{"compound": "CsTaP₂O₈", "space_group": "C2/m, #12", "system": "chlorine-on-oxygen substitution (site 2 of 3), 1 of 24 replaced", "method": "DFT-r2SCAN", "total spin magnetic moment of the cell [μB]": 1, "largest atomic spin magnetic moment [μB]": 0.203}
{"compound": "EuHgSnS4", "space_group": "Ama2", "system": "neutral Eu vacancy, 28-atom cell", "method": "HSEsol", "total spin magnetic moment of the cell [μB]": 19, "largest atomic spin magnetic moment [μB]": 6.614}
{"compound": "AgFeS₂", "space_group": "I4̄2d, #122", "system": "neutral antisite sulfur on the silver sublattice, calculated in a cell of 40 atoms", "method": "DFT (LDA)", "total spin magnetic moment of the cell [μB]": 1, "largest atomic spin magnetic moment [μB]": 3.239}
{"compound": "SrPbTi₂O₆", "space_group": "P1̄, #2", "system": "neutral lithium in an interstitial position, calculated in a cell of 40 atoms", "method": "WC", "remark": "doubtful", "total spin magnetic moment of the cell [μB]": 0.085, "largest atomic spin magnetic moment [μB]": 0.013}
{"compound": "Hf₄O", "space_group": "R3̄, #148", "system": "neutral missing hafnium atom (14-fold site), calculated in a cell of 30 atoms", "method": "r2SCAN+D3(BJ)-ATM", "remark": "doubtful: the moment doesn't fit the electron count, so bands are partly filled on this k-mesh", "total spin magnetic moment of the cell [μB]": 0.913, "largest atomic spin magnetic moment [μB]": 0.102}
{"compound": "Ag₃NbSe₂Te₂", "space_group": "Cmm2, #35", "system": "neutral native niobium interstitial, calculated in a cell of 32 atoms", "method": "N12", "total spin magnetic moment of the cell [μB]": 1, "largest atomic spin magnetic moment [μB]": 0.424}
{"compound": "MgVO₂", "space_group": "I4₁/amd, #141", "system": "zirconium-on-vanadium substitution, 1 of 8 replaced", "method": "r2SCAN-L", "total spin magnetic moment of the cell [μB]": 1, "largest atomic spin magnetic moment [μB]": 2.494}
{"compound": "Cs₃CdH₅", "space_group": "I4/mcm, #140", "system": "neutral missing hydrogen atom (6-fold site), calculated in a cell of 36 atoms", "method": "MVS", "total spin magnetic moment of the cell [μB]": 1.023, "largest atomic spin magnetic moment [μB]": 0.021}
{"compound": "ordered InP₀.₃₇₅As₀.₆₂₅", "space_group": "R3m, #160", "system": "neutral missing phosphorus atom (site 1 of 3), calculated in a cell of 48 atoms", "method": "DFT-PBEsol", "remark": "doubtful", "total spin magnetic moment of the cell [μB]": 0.332, "largest atomic spin magnetic moment [μB]": 0.026}
{"compound": "Rb₃FeO₃", "space_group": "C2/m, #12", "system": "cadmium-on-iron substitution, 1 of 4 replaced", "method": "vdW-DF-cx", "total spin magnetic moment of the cell [μB]": 4, "largest atomic spin magnetic moment [μB]": 3.623}
{"compound": "ordered SnS₁.₂Se₀.₈", "space_group": "Cm, #8", "system": "phosphorus-on-selenium substitution (site 3 of 4), 1 of 8 replaced", "method": "r2SCAN+D3(BJ)", "remark": "doubtful", "total spin magnetic moment of the cell [μB]": 0.333, "largest atomic spin magnetic moment [μB]": 0.110}
{"compound": "KCN₄HO₅", "space_group": "Cc, #9", "system": "neutral missing nitrogen atom (site 3 of 4), calculated in a cell of 24 atoms", "method": "LAK", "total spin magnetic moment of the cell [μB]": 1, "largest atomic spin magnetic moment [μB]": 0.442}
{"compound": "stannite Cu₂ZnGeS₄", "system": "iron-on-copper substitution, 1 of 10 replaced", "method": "r2SCAN+rVV10", "total spin magnetic moment of the cell [μB]": 3, "largest atomic spin magnetic moment [μB]": 2.722}
{"compound": "Th₂NAsO", "space_group": "P3m1, #156", "system": "carbon-on-nitrogen substitution, 1 of 6 replaced", "method": "DFT-PBEsol", "remark": "doubtful", "total spin magnetic moment of the cell [μB]": 0.236, "largest atomic spin magnetic moment [μB]": 0.052}
{"compound": "NaBa₄B₃N₆", "space_group": "Im3̄m, #229", "system": "potassium-on-barium substitution, 1 of 16 replaced", "method": "N12", "remark": "doubtful: the moment doesn't fit the electron count, so bands are partly filled on this k-mesh", "total spin magnetic moment of the cell [μB]": 0.580, "largest atomic spin magnetic moment [μB]": 0.020}
{"compound": "InGa3TeSe3", "space_group": "P1", "system": "P substituting for Se (site 6 of 6), 1 in 12", "method": "rVV10", "remark": "doubtful: the moment doesn't fit the electron count, so bands are partly filled on this k-mesh", "total spin magnetic moment of the cell [μB]": 0.549, "largest atomic spin magnetic moment [μB]": 0.063}
{"compound": "Cs₃FeBr₅", "space_group": "I4/mcm, #140", "system": "gallium-on-iron substitution, 1 of 4 replaced", "method": "SOGGA", "total spin magnetic moment of the cell [μB]": 11, "largest atomic spin magnetic moment [μB]": 3.234}
{"compound": "hexagonal LiO", "system": "hafnium-on-lithium substitution (site 2 of 2), 1 of 16 replaced", "method": "rSCAN", "total spin magnetic moment of the cell [μB]": 3, "largest atomic spin magnetic moment [μB]": 0.414}
{"compound": "ZnMoO4", "space_group": "P2/c", "system": "V substituting for Zn, 1 in 4", "method": "DFT-r2SCAN", "total spin magnetic moment of the cell [μB]": 3, "largest atomic spin magnetic moment [μB]": 1.866}
{"compound": "ordered Ge₀.₆₂₅Si₀.₃₇₅", "space_group": "Pm, #6", "system": "manganese-on-silicon substitution (site 2 of 3), 1 of 24 replaced", "method": "DFT (LDA)", "remark": "doubtful: the moment doesn't fit the electron count, so bands are partly filled on this k-mesh", "total spin magnetic moment of the cell [μB]": 3.501, "largest atomic spin magnetic moment [μB]": 3.281}
{"compound": "MgAl₂GeN₄", "space_group": "Pm, #6", "system": "sulfur-on-nitrogen substitution (next to 1 Al, 1 Ge and 2 Mg), 1 of 16 replaced", "method": "optB88-vdW", "total spin magnetic moment of the cell [μB]": 0.925, "largest atomic spin magnetic moment [μB]": 0.194}
{"compound": "wurtz-stannite Cu₂CdSiSe₄", "system": "bismuth-on-cadmium substitution, 1 of 4 replaced", "method": "DFT-r2SCAN", "total spin magnetic moment of the cell [μB]": 1, "largest atomic spin magnetic moment [μB]": 0.339}
{"compound": "SrTa₄O₁₁", "space_group": "P6₃22, #182", "system": "palladium-on-tantalum substitution (site 1 of 2), 1 of 8 replaced", "method": "TASK", "total spin magnetic moment of the cell [μB]": 1.015, "largest atomic spin magnetic moment [μB]": 0.275}
{"compound": "BaCrSeO₆", "space_group": "C2, #5", "system": "neutral missing oxygen atom (site 3 of 3), calculated in a cell of 27 atoms", "method": "PBEsol+U", "total spin magnetic moment of the cell [μB]": 4, "largest atomic spin magnetic moment [μB]": 2.013}